Within r2SCAN+D3(BJ)-ATM, Se substituting for B in Ti4BN2 (Cmcm, No. 63) (1 in 6) is found to have an electronic density of states near the Fermi level (within about 0.4 eV) of 0.408 states/eV per atom.